First-principles data

Compound, Space group, System, Functional, Remark, Result
PdLiNaF6, #149, -, GGA-PBEsol, -, formation energy -2.1 eV per atom
luzonite-type In0.25Ga0.75N, -, -, rSCAN, doubtful: it includes the strain energy of another functional's geometry, energy of mixing from GaN and InN in the F-43m structure 45.34 meV/atom
AlCuNi2, #225, -, GGA-PBEsol, without LO-TO splitting, highest zone-center phonon frequency 331 cm⁻¹
TaSc2LiO6, #146, +2.25% biaxial strain in the (0001) plane, MACE-MPA-0 (machine-learned potential), -, "energy relative to the unstrained cell 10.39 meV/atom; mean in-plane stress, positive in tension 6.066 GPa"
Cd3LuY2, #164, -, r²SCAN, -, density 7.487 g/cm³; mean distance to the nearest neighbour 3.187 Å; lattice constant a 5.245 Å; lattice constant c 6.423 Å; mean distance from Y to its 8 nearest neighbours 3.210 Å; mean distance from Lu to its 8 nearest neighbours 3.216 Å
AgYSrSe3, #63, -, PET-MAD-S 1.6+D3(BJ) (machine-learned potential), -, lowest optical phonon at the zone centre (negative if imaginary) 43.88 cm⁻¹
InScMgSi, #47, -, HSE, -, volume 20 Å³ per atom
NiCa2N2, #139, -, SevenNet-l3i5 (machine-learned potential), -, formation energy -0.7 eV per atom